Computed values

Formula & Symmetry & System & Functional & Calculated energy band gap [eV] \\
\hline
VNi$_3$Se$_4$ & P$\bar{4}$2m & ε$_{biax}$ = +2% in the (001) plane & DFT-r2SCAN & 0.00 \\
YLi$_2$Ga$_2$ & I4/mmm & - & WC & 0.00 \\
Pb3Hg5S7Se & P3m1 & - & DFT-HSE06 & 0.62 \\
PtAg$_6$ & I4/mmm & - & HISS & 0.00 \\
Al$_3$P$_2$Sb & Immm & - & DFT-HSE06 & 0.00 \\
Na$_3$Ag$_3$Bi$_2$ & R$\bar{3}$m & - & GW (G0W0@r²SCAN) & 0.48 \\
ZrSnSe$_2$Te$_2$ & P$\bar{3}$m1 & ε$_{biax}$ = +1.5% in the (0001) plane & rev-vdW-DF2 & 0.00 \\
Ni$_5$In$_2$ & Cccm & ε$_{biax}$ = -3% in the (001) plane & DFT-HSE06 & 0.00 \\